| Crystal | Case | Functional | Remark | Result |
|---|---|---|---|---|
| fcc Cu(110) with one adsorbed N atom per cell | 108 Å² surface cell | r2SCAN + Boltzmann transport | this method missed its lab check | diffusivity of surface scattering, 1 - p (0 if perfectly specular) 0.515; excess resistivity × film thickness per surface, thick-film limit, mean over current directions 6.78 μΩ cm nm; Δρ·d per surface, thick-film limit, I ∥ [1-10] 6.10 μΩ cm nm; Δρ·d per surface, thick-film limit, I ∥ [001] 7.46 μΩ cm nm; per-defect diffuse scattering cross section 44.0 Å²; defect-induced increase in the resistivity-thickness product, scaled to a defect density of 1 nm⁻² 5.79 μΩ cm nm |
| MnP-type PtSi(010) with 8.2 O atoms per nm², deposited at random and annealed | mean of 2 samples, 134 Å² surface cell | PBEsol+SOC + Boltzmann transport | the same calculation in r2SCAN missed its lab check on pure metals | diffusivity of surface scattering, 1 - p (0 if perfectly specular) 0.639; excess resistivity × film thickness per surface, thick-film limit, mean over current directions 17.73 μΩ cm nm; Δρ·d per surface, thick-film limit, I ∥ [100] 17.61 μΩ cm nm; Δρ·d per surface, thick-film limit, I ∥ [001] 17.77 μΩ cm nm |
| 0.25 ML Ir/fcc Ir(100) with random lattice-site occupation | average of 2 samples, 118 Å² surface supercell | LAK + Boltzmann transport | the same calculation in r2SCAN missed its lab check | diffusivity of surface scattering, 1 - p (0 if perfectly specular) 0.712; Δρ·d per surface, thick-film limit 5.35 μΩ cm nm |
| bcc Mo(100) with an ordered adlayer of one H atom per primitive surface cell | primitive surface cell | LAK + Boltzmann transport | the same calculation in r2SCAN missed its lab check; the bare face reconstructs in a wider cell; the layer's order was imposed; the layer has no moiré or disorder to scatter from | diffusivity of surface scattering, 1 - p (0 if perfectly specular) 0.835; Δρ·d per surface, thick-film limit 11.23 μΩ cm nm |
| CsCl-type IrAl(110) with one adsorbed Si atom per cell | 101 Å² surface cell | r2SCAN + Boltzmann transport | this method missed its lab check on pure metals; a wider cell would probably scatter more | diffusivity of surface scattering, 1 - p (0 if perfectly specular) 0.315; excess resistivity × film thickness per surface, thick-film limit, mean over current directions 13.68 μΩ cm nm; Δρ·d per surface, thick-film limit, I ∥ [001] 7.84 μΩ cm nm; Δρ·d per surface, thick-film limit, I ∥ [1-10] 19.32 μΩ cm nm; per-defect diffuse scattering cross section 6.7 Å²; defect-induced increase in the resistivity-thickness product, scaled to a defect density of 1 nm⁻² 2.93 μΩ cm nm |
| bcc Mo(110) under a thin melt-quenched TaN layer | layer of 45 atoms per nm², mean of 2 samples, 112 Å² surface cell | r2SCAN + Boltzmann transport | this method missed its lab check; a learned potential made the layer | diffusivity of surface scattering, 1 - p (0 if perfectly specular) 0.745; excess resistivity × film thickness per surface, thick-film limit, mean over current directions 7.85 μΩ cm nm; Δρ·d per surface, thick-film limit, I ∥ [001] 9.06 μΩ cm nm; Δρ·d per surface, thick-film limit, I ∥ [1-10] 6.63 μΩ cm nm |
| D022 Al3Ti(112) roughened by 0.5 monolayer of its own atoms on random lattice sites | average of 2 samples, 110 Å² surface supercell | PBEsol + Boltzmann transport | the same calculation in r2SCAN missed its lab check on pure metals | diffusivity of surface scattering, 1 - p (0 if perfectly specular) 0.895; excess resistivity × film thickness per surface, thick-film limit, mean over current directions 22.57 μΩ cm nm; Δρ·d per surface, thick-film limit, I ∥ [11-1] 26.18 μΩ cm nm; Δρ·d per surface, thick-film limit, I ∥ [1-10] 18.98 μΩ cm nm |
| CsCl-type NiAl(110) surface with a 0.5 ML homoepitaxial adlayer of randomly occupied lattice sites | average of 2 samples, 93 Å² surface supercell | LAK + Boltzmann transport | the same calculation in r2SCAN missed its lab check on pure metals | diffusivity of surface scattering, 1 - p (0 if perfectly specular) 0.773; excess resistivity × film thickness per surface, thick-film limit, mean over current directions 10.75 μΩ cm nm; Δρ·d per surface, thick-film limit, I ∥ [001] 7.98 μΩ cm nm; Δρ·d per surface, thick-film limit, I ∥ [1-10] 13.53 μΩ cm nm |